First-principles data

1. zincite (zinc monoxide), N$_{\mathrm{O}}$-Vac$_{\mathrm{Zn}}$, Cs geometry, charge q = -2: r2SCAN meta-GGA mean distance from N to 3 Zn neighbours (for the defect's N) 1.901 Å, net spin moment 1 μB